Bi7SbSi6O24 (R3) was studied in r2SCAN, where its energy gain upon hole self-trapping equals 0.81 eV and its single-particle level of the hole polaron measured from the VBM equals 1.86 eV.

trigonal Sc₂TeO₆ (No. 150) was studied in r2SCAN, where its energy gain upon hole self-trapping equals 0.73 eV and its single-particle level of the hole polaron measured from the VBM equals 1.92 eV.

NbBO4 (I41/amd) was studied in r2SCAN (remark: no self-trapped carrier was found), where its energy gain upon hole self-trapping equals 0.00 eV.

Within r2SCAN, spinel CdGa2O4 (Fd-3m) is found to have an energy gain upon hole self-trapping of 0.31 eV and a single-particle level of the hole polaron measured from the VBM of 0.92 eV.

Within r2SCAN, LuCuO2 (R-3m) is found to have an energy gain upon hole self-trapping of 0.03 eV and a single-particle level of the hole polaron measured from the VBM of 0.55 eV.

BeGaB3O7 (Pnna) was studied in r2SCAN, where its energy gain upon hole self-trapping equals 0.47 eV and its single-particle level of the hole polaron measured from the VBM equals 1.76 eV.

Within r2SCAN, orthorhombic NbCsBAsO₆ (No. 33) is found to have an energy gain upon hole self-trapping of 0.83 eV and a single-particle level of the hole polaron measured from the VBM of 2.03 eV.

tetragonal BaI₂ (No. 136) was studied in r2SCAN, where its energy gain upon hole self-trapping equals 0.73 eV and its single-particle level of the hole polaron measured from the VBM equals 2.28 eV.

orthorhombic AcSmO₂I₂ (No. 51) was studied in r²SCAN+rVV10, where its energy gain upon hole self-trapping equals 0.27 eV and its single-particle level of the hole polaron measured from the VBM equals 1.12 eV.

Dy15SbO24 (R3) was studied in r2SCAN, where its energy gain upon hole self-trapping equals 1.10 eV and its single-particle level of the hole polaron measured from the VBM equals 2.24 eV.

Within r²SCAN+rVV10, MgMoTeO6 (P21212) is found to have an energy gain upon hole self-trapping of 0.55 eV and a single-particle level of the hole polaron measured from the VBM of 1.45 eV.

tetragonal AlLiSiO₄ (No. 82) was studied in r2SCAN, where its energy gain upon hole self-trapping equals 1.15 eV, its single-particle level of the hole polaron measured from the VBM equals 2.73 eV and its O-centered hole polaron level depth equals 2.73 eV.

rhombohedral WBiCaNaO₆ (No. 146) was studied in r2SCAN, where its energy gain upon hole self-trapping equals 1.09 eV and its single-particle level of the hole polaron measured from the VBM equals 2.00 eV.

Within r2SCAN, hexagonal CaO (No. 194) is found to have an energy gain upon hole self-trapping of 0.37 eV and a single-particle level of the hole polaron measured from the VBM of 1.20 eV.

Cs3ReO5 (P3121) was studied in r2SCAN, where its energy gain upon hole self-trapping equals 1.36 eV and its single-particle level of the hole polaron measured from the VBM equals 2.85 eV.

Within r2SCAN, orthorhombic NbRb₃O₄ (No. 62) is found to have an energy gain upon hole self-trapping of 0.63 eV and a single-particle level of the hole polaron measured from the VBM of 1.52 eV.